Simulation summary

- β-Si3N4(0001) termination carrying 6.0 NH2 + 6.0 NH per nm², Ru atom (in C8H8O2Ru; bonded to 6 C, and to N of the surface) of the adsorbed product of the step Ru(chd)(CO)3 → Ru(chd)(CO)2* + CO (chd = 1,3-cyclohexadiene), θ = 0.67 nm⁻²: r2SCAN ΔSCF on r2SCAN+rVV10 geometries (remark: not checked against measurements; the product may have lower forms; less sure for a transition metal in a compound) core-level Ru 3d5/2 binding-energy shift (relative to Ru bonded to 7 C in gaseous Ru(chd)(CO)3) -2.41 eV, initial-state part of the Ru 3d5/2 shift (relative to Ru bonded to 7 C in gaseous Ru(chd)(CO)3) -1.61 eV, final-state (screening) part of the Ru 3d5/2 shift (relative to Ru bonded to 7 C in gaseous Ru(chd)(CO)3) -0.80 eV
- initially bare Cu(111), then modified (added H: 4.6 per nm²), recoil ejection of H from the surface, kick along the outward normal to the H atom, which has 3 H-Cu bonds to the surface and is outermost, 0.66 nm² cell at 0 K: r2SCAN meta-GGA mean length of its H-Cu bonds to the surface (before the kick) 1.73 Å, net Bader charge of the kicked hydrogen atom prior to recoil -0.27 e, average Bader charge on the bonded Cu neighbours prior to recoil 0.14 e
- amorphous In-Ga-Zn oxide (In:Ga:Zn = 5:1:3), O atom (bonded to 4 Zn at 1.92 to 2.03 Å), defect-free, quenched sample 4: LAK on r2SCAN geometries (remark: such values missed their lab check; a learned potential made the glass) C_Q (e²qQ/h) of ¹⁷O 1.60 MHz
- NiSi2, B step (close-packed, with a triangular microfacet) on the (111) surface, fluorite structure, unreconstructed, terrace ending in a whole Si-Ni-Si layer, one layer high, from the vicinal (221) surface with terraces 11.0 Å wide, second lowest-energy edge termination in PBEsol at midway chemical potentials, whose least coordinated atom is Ni with 4 neighbours, with 1 fewer Si atom per period than the crystal and its terraces would have: r2SCAN+rVV10 on rescaled PBEsol geometries (remark: rough, as it depends on the slab's thickness; such dipoles came out smaller than the few measured ones) dipole moment per step-edge period μ_step (positive for a work function decrease) -0.120 D
- SiMe3(NMe2) adsorbed on Ge(100)-(2×1), with one OH and one H on each dimer, and every OH on the same side of the row, not dissociated, surface concentration 0.78E14 cm-2: r2SCAN+rVV10 (remark: not checked against measurements) adsorption energy E_ads (negative = exothermic) -0.84 eV
- reaction [Zn(H2O)6]²⁺ + C2H8N2 ⇌ [Zn(C2H8N2)(H2O)4]²⁺ + 2 H2O in aqueous solution, ligand, in any protonation state: ethylenediamine: DLPNO-CCSD(T)/CBS//B3LYP-D4 plus ωB97M-V/SMD solvation with no outer waters (remark: the same calculation in ωB97M-V/SMD missed its lab check; the method's mean absolute error on like measurements is 9.5 log units) base-10 logarithm of the binding constant K at 25 °C 11.9
- aqueous conversion of [CoF2(H2O)4] (octahedral, quartet) to [CoF2(H2O)3] (trigonal bipyramidal, quartet), water in the balanced reaction taken as liquid: ωB97M-V/SMD//B3LYP-D4 with no outer waters (remark: not checked against measurements) standard-state Gibbs free energy change (25 °C) 3.7 kJ/mol
- Ne/1H-WS2 (one Ne atom, free-standing monolayer, one top-side V_S), in its physisorption well on the upper side: r2SCAN+rVV10 total magnetization 0.00 μB
- 10-cation-layer free-standing (100) slab of α-PbO2-structured SnO2 (Pbcn), pristine surface, indexed using lattice parameters 4.7, 5.7 and 5.2 Å: one-shot HSE06 on r2SCAN+rVV10 orbitals and geometries (remark: not checked against measurements; a one-shot gap may be too wide; the k-mesh can miss a band edge) depth of the bulk conduction band minimum below the mean vacuum level of the two faces 6.57 eV
- SiOCH model surface of methylated a-SiO2 (2.8 Si-CH3/nm², 1.4 OH/nm²), 1,2-ethanedithiol adsorbed, in-plane cell area 1.45 nm², pressure of the gas 10 Pa: transition-state theory on HSE06-D3(BJ)//r2SCAN+rVV10 (remark: not checked against measurements; one patch of a glass that a learned potential made; the slab may have a lower form) log10 of the equilibrium fractional coverage by the intact molecule at 250 °C, ignoring reactions -4.0
- the gas-phase reaction Ni(dmap)2 → Ni(dmap)(CH3) + CH3N(CH3)CH2CHO, dmap: 1-dimethylamino-2-propoxide: ωB97M(2)//PBE0-D3(BJ) (remark: not checked against measurements; far from the other functionals; a ground state's spin is unsure) 298 K enthalpy of reaction 296.1 kJ/mol
- gas-phase dissociation nPrOH → nPr + OH, parent molecule: 1-propanol: CCSD(T)//ωB97X-D3(BJ) (remark: not checked against measurements) bond dissociation energy D_0 3.97 eV
- diffusion of the Ru vacancy along the Σ5 (310)[001] symmetric tilt grain boundary in CsCl-type RuAl: RPBE (remark: not checked against measurements) diffusion barrier along [001] 0.85 eV, diffusion barrier along [1-30] 3.13 eV, lowest-direction migration energy relative to bulk -1.12 eV, migration barrier in the easiest direction minus the bulk's, plus the segregation energy -1.96 eV
- rhombohedral YOF (R-3m), Hf on Y's site: r2SCAN meta-GGA (remark: this charge state isn't settled) r_min(Hf–O), charge state q = 0 2.07 Å, displacement of Hf from the lattice site in charge state 0 0.24 Å, r_min(Hf–O), charge state q = -1 2.01 Å, displacement of Hf from the lattice site in charge state -1 0.13 Å
- adsorbed CF2O on Rh(211): rev-vdW-DF2 (remark: some starts fell apart, so it may be short-lived) closest O(ads)–Rh(surf) contact 2.15 Å, closest C(ads)–Rh(surf) contact 2.06 Å, d(O–C) in the adsorbate 1.36 Å, d(C–F) in the adsorbate 1.38 Å
- gas-phase reaction Pd(tfac)2 → Pd(tfac) + tfac, tfac: trifluoroacetylacetonato: a collision-limit estimate on PBE0-D3(BJ) (remark: not checked against measurements) upper limit of log10 k∞ (k∞ in s⁻¹) at 200 °C -14.9, upper limit of log10 k∞ (k∞ in s⁻¹) at 300 °C -8.4, upper limit of log10 k∞ (k∞ in s⁻¹) at 400 °C -3.8
- (100)-oriented 180° domain boundary in polar orthorhombic ZrO2, space group Pca2_1, with the tetragonal pattern reversed and the polar layers in register, at -3% biaxial strain across the polar axis: r2SCAN meta-GGA (remark: not checked against measurements) EDW 105.8 mJ/m², domain-wall migration barrier for a one-step move of the whole wall, oxygen crossing the cation plane 44.7 mJ/m², polarization change across the domain wall, with oxygen crossing the cation plane 128.5 μC cm⁻²
- InGaZnO4 (R3m) with H on 6.25% of the O sites (3.1×10²¹ cm⁻³), crystal with Ga and Zn in separate layers, periodic array of neutral dopants, site beside 1 Ga and 3 Zn, at the undoped r2SCAN lattice, no spin-orbit coupling: LAK on r2SCAN geometries (remark: the same calculation in HSE06 missed its lab check) calculated band gap change of the undoped host at the same electron concentration in a jellium background 0.034 eV, absorption-edge blueshift for the pristine host with as many added electrons and a uniform compensating background 2.003 eV, m*e,opt of the undoped host at matched carrier density with jellium compensation 0.644 mₑ, Drude plasma frequency of the pristine host with the same electron concentration and a uniform compensating background 2.56 eV
- bare (110) face of tungsten, reaction [C4H10O3Si]H* + HfCl4 → [C4H10O3Si]HfCl3* + HCl at a full inhibitor layer of butyltrihydroxysilane (bound by Si(nBu)(OH)3 → SiC4H11O3* + ½ H2; 5.4 per nm²), less one molecule per cell,, in-plane cell area 1.48 nm², pressure of the gas 10 Pa: transition-state theory on rev-vdW-DF2//r2SCAN+rVV10 (remark: not checked against measurements; from a constrained structure, not a true saddle; the reference layer relaxed to a lower form; the separated products may be too high; with estimated vibrations) log10 of the net rate per site in s⁻¹ at 150 °C, ignoring competing reactions -6.0, log10 of the net rate per site in s⁻¹ at 250 °C, ignoring competing reactions -5.1, log10 of the net rate per site in s⁻¹ at 350 °C, ignoring competing reactions -4.5
- formation of PtCl(CO)2 and CH3Cl from PtCl2(CO)2 and CH3 via gas-phase abstraction: r2SCAN-D4//ωB97X-D3(BJ) (remark: the same calculation in ωB97M-V missed its lab check on activation energies; strong spin-orbit coupling is left out) 298 K activation enthalpy for the doublet channel measured from the separated-reactant asymptote 48.2 kJ/mol
- the aqueous conversion of [Co(H2NSO3)(H2O)5]⁺ (octahedral, quartet, ligand bound by 1 amide N) to [Co(H2NSO3)(H2O)4]⁺ (octahedral, quartet, ligand bound by 1 amide N and 1 sulfuryl O), balanced by liquid water; ligand, in any protonation state: sulfamate: LC-ωPBE-D3(BJ)/SMD//B3LYP-D4 with no outer waters (remark: not checked against measurements) standard-state Gibbs free energy change (25 °C) 8.1 kJ/mol
- a-InGaZnO (In:Ga:Zn = 1:3:2), O atom (bonded to 1 In and 2 Ga; 3.78 Å from the defect) at an O vacancy holding two H (charge +2; as one H on metal and a hydroxyl; the missing O was bonded to 2 In and 1 Ga; nearest metals Ga at 1.9 Å, In at 2.1 Å, In at 2.2 Å, Ga at 3.2 Å and Ga at 3.2 Å): r2SCAN meta-GGA (remark: such values missed their lab check; a learned potential made the glass) C_Q (e²qQ/h) of ¹⁷O 5.10 MHz, EFG asymmetry parameter η 0.29
- O-covered Ir(111) (0.25 ML, fcc sites, 2×2), surface Ir atom (bonded to 9 Ir, and to S of the adsorbate; 1.1 Å below the adsorbate-free surface's top heavy atom) beside intact adsorbed BuSH, θ = 0.98 nm⁻²: PBEsol ΔSCF on r2SCAN+rVV10 geometries (remark: its lab check passed, but had no case like this) Ir 4f7/2 BE (vs. EF, one-point calibration to experiment) 60.50 eV, ΔBE(Ir 4f7/2) vs. the substrate peak -0.31 eV
- transition state of the gas-phase reaction Si(CH3)3(N(CH3)2) + Si(OH)(OSiH3)3 → Si(CH3)3(OSi(OSiH3)3) + HN(CH3)2, singlet path; second reactant: a molecular model of a lone silanol; surface modeled: silica: ωB97X-D3(BJ) r(H–N) for the bond being formed 1.04 Å, MBO(H···N) for the bond being formed 0.84